compound, space group, method, bulk modulus B [GPa]
HfSi2O6, C2/c, SevenNet-0 (machine-learned potential), 96
H2HgNBr, Pmma, rev-vdW-DF2, 31
ordered Hf₀.₅Ti₀.₅VMo₄, Pmm2, PET-OMat-S (machine-learned potential), 190
Ba₂GeTe₄, P2₁/m, PET-OMat-S (machine-learned potential), 20
HfTi3Mn3Ir, Pmmm, DFT-PBEsol, 201
VZn₃Ga₃, R3̄m, PET-MAD-S 1.6 (machine-learned potential), 93
HfZrSe4, P2/m, r2SCAN+D3(BJ), 34
Y₅PtTe₄, I4/mmm, PET-OMat-S (machine-learned potential), 59
Mg₃ZnCd₂Se₃Te₃, Cm, PET-MAD-S 1.6 (machine-learned potential), 44
PdNi₂Si₂, P4/mbm, PET-OMat-S (machine-learned potential), 186
ordered Sc₂AgZn₀.₅Cd₀.₅, C2/m, PET-OMat-S (machine-learned potential), 73
YHf₂Zr₃N₆, C2/m, SevenNet-l3i5 (machine-learned potential), 242